Calculated properties

compound  symmetry  case  functional  remark  result
PtPd₅Ag₄(110) surface  P4/mmm  t_film = 5.9 Å  EAM (force field)  -  γ_surf 1.39 J/m2
NbFeB4  P6/mmm  Ni substituting for Fe, 1 in 4  DFT-r2SCAN  -  mean density of states in a window of roughly ±0.4 eV centred on EF 0.319 states/eV per atom
CaSi₃  I4/mmm  Sc(Ca) defect (17-fold site), 1 of 16 replaced  AM05  doubtful: it includes the strain energy of another functional's geometry  ΔE_sub -0.24 eV
LuInO₃(001) surface  Pnma  t_film = 10.8 Å  DFT-HSE06  -  γ_surf 1.44 J/m2